Computed values

evGW@r2SCAN predicts that the cadmium magnesium zinc oxide Cd2Mg3ZnO6 [Cm] has a computed E_gap of 3.26 eV.

HSE03 gives the CaFeO2Cl (100) surface [C2/m] (thickness t = 9.4 Å) (remark: not the ground state) a computed E_gap of 1.87 eV.

HISS predicts that the Rh-Ni-Al compound Rh6NiAl5 [Cmmm] has a computed E_gap of 0.00 eV.

HSE06 gives the (100) surface plane of zirconium niobium carbide ZrNb2C2 [Immm] (thickness t = 4.8 Å) a computed E_gap of 0.00 eV.

HSE06 gives Y2NiN2 [I4/mmm] a computed E_gap of 0.00 eV.

When GeO2 (rutile, P42/mnm) is measured, the band gap is 4.68 eV. HSE06 gives α-PbO2-type GeO2 [Pbcn] a computed E_gap of 3.94 eV.

HSE06+D3 gives LuOBr [R-3m] a computed E_gap of 5.15 eV.

vdW-DF3-opt2 gives a 2D sheet of AlPSe3 [R3] (1 monolayer) a computed E_gap of 0.71 eV.

HLE17 predicts that the (100) surface of Cd3Hg2S5 [Imm2] (8.3 Å film) has a computed E_gap of 1.99 eV.

r2SCAN gives the Zr-Bi compound Zr8Bi [I4/mmm] a computed E_gap of 0.00 eV.

HSE06 predicts that the (10-10) surface plane of Ba-Mg-Au compound BaMgAu [P-62m] (thickness t = 21.0 Å) has a computed E_gap of 0.00 eV.

HSEsol predicts that the (10-10) surface of Fe2Co2PtNi [P-3m1] (7.0 Å film) has a computed E_gap of 0.00 eV.

vdW-DF2 gives the (10-10) surface plane of Mn-Rh-Pt compound Mn3Rh2Pt [P-3m1] (thickness t = 11.1 Å) a computed E_gap of 0.00 eV.

HSE12s predicts that the La-Ir-Rh-Hg compound La2IrRh2Hg [C2/m] has a computed E_gap of 0.00 eV.

HSE06 gives the CaHSBr (11-20) surface [P63mc] (thickness t = 8.7 Å) a computed E_gap of 5.16 eV.

HSE12s predicts that the (001) surface plane of Ti-Co-Al compound TiCoAl [Cmcm] (thickness t = 10.0 Å) has a computed E_gap of 0.00 eV.

HSE06 predicts that the CaFePN (100) surface [P4/nmm] (thickness t = 3.6 Å) has a computed E_gap of 0.00 eV.

HISS+SOC predicts that ScSbSe3 [Cm] has a computed E_gap of 1.09 eV.

HSE06 predicts that the (11-20) surface plane of potassium osmium fluoride KOsF6 [R-3] (thickness t = 3.8 Å) has a computed E_gap of 3.76 eV.

HISS predicts that the ordered GaP0.5Sb0.5 (010) surface [C2/m] (thickness t = 7.3 Å) has a computed E_gap of 0.00 eV.

HSE06 gives the Fe-Co-Pt-Cu compound FeCo4Pt6Cu [Pmm2] (remark: doubtful: the cell isn't fully relaxed) a computed E_gap of 0.00 eV.

HSE06 predicts that the (001) surface plane of titanium tungsten carbide Ti2W2C3 [C2/m] (thickness t = 5.1 Å) has a computed E_gap of 0.00 eV.

DD-RSH-CAM gives Ga2Se5 [C2/m] a computed E_gap of 1.96 eV.

In the lab, RuP2 (Pnnm) shows an optical gap of 0.8 eV (300 K, direct). HSE12 gives marcasite RuP2 a computed E_gap of 1.28 eV.

HSE06 gives the Hf-Ag compound HfAg [P4/nmm] a computed E_gap of 0.00 eV.

HSE03 gives the hafnium niobium nickel silicide HfNbNi2Si4 [P4mm] a computed E_gap of 0.00 eV.

HSE06 gives the (10-10) surface plane of tin telluride SnTe2 [P-3m1] (thickness t = 11.1 Å) a computed E_gap of 0.00 eV.

PBEsol gives the sodium thorium arsenide Na2ThAs2 [P-3m1] a computed E_gap of 1.22 eV.

M06-SX predicts that the Mg-Ga compound Mg3Ga [Cmcm] has a computed E_gap of 0.00 eV.

PBEsol gives the Mg-Pd-Zn compound Mg2Pd3Zn [P4/mmm] a computed E_gap of 0.00 eV.

PBEsol predicts that a slab cut parallel to the (001) plane of calcium titanium fluoride CaTiF6 (about 8 Å thick, with hydrogen in place of the outermost fluorine) has a computed E_gap of 2.48 eV.

rev-vdW-DF2 predicts that ordered Zr0.5Ti0.5Pd3 [P63/mmc] has a computed E_gap of 0.00 eV.